At the DFT (r2SCAN) level, V_O[0] (next to 3 Co) in Ni2Co3O8 (C2/m) (26 atoms/cell) (remark: doubtful) shows a density of states within about 0.4 eV of the Fermi level of 0.452 states/eV per atom, a spin polarisation near the Fermi level of 7.45 %, a net spin moment of the cell of 10.24 μB and a largest spin moment on one atom of 1.591 μB.
According to BLYP, Hf_Sc in Heusler GaCu2Sc (1-in-8 replacement) has a density of states within about 0.4 eV of the Fermi level of 0.326 states/eV per atom.